First-principles data

an N vacancy near the interface of Si3N4 on the polar faces of GaN, 3.3 Å into the GaN from interface 2, the N face, (000-1), of GaN against Si3N4, at a site bonded to 4 Ga, Fermi level at the VBM of GaN, against N2 molecules | DFT-HSE06 (remark: one site in one model; not checked against measurements) | E^f (q = +3) -0.56 eV | E^f (q = +2) 0.12 eV | E^f (q = +1) 0.75 eV | E^f (q = 0) 3.66 eV | E^f (q = -1) 6.64 eV
gaseous NiF, name: nickel monofluoride | B2GP-PLYP-D3(BJ)//ωB97X-D3(BJ) (remark: not checked against measurements; a ground state's spin is unsure; not a one-electron transition, so may not be a spectrum's first strong band) | negative-ion vertical detachment energy 1.03 eV